Calculated properties

Within LAK on r2SCAN geometries, an In atom (bonded to 6 O; to 5 O without the defect; 3.57 Å from the defect) at interstitial H (charge -1; as H on metal; nearest metals In at 1.9 Å, In at 2.0 Å, Zn at 2.3 Å, Zn at 2.8 Å and In at 3.2 Å) in amorphous InGaZnO_x (In/Ga/Zn molar ratio 3/1/2) (remark: such values missed their lab check, which had only other elements; a learned potential made the glass; usually not the lowest form at this charge) is found to have a ¹¹⁵In quadrupolar coupling constant C_Q of -356 MHz.

An In atom (bonded to 5 O at 2.11 to 2.15 Å) in amorphous InGaZnO_x (In/Ga/Zn molar ratio 3/2/1) (quenched sample no. 3, free of defects) was studied in LAK on r2SCAN geometries (remark: such values missed their lab check, which had only other elements; a learned potential made the glass), where its ¹¹⁵In quadrupolar coupling constant C_Q equals -158 MHz.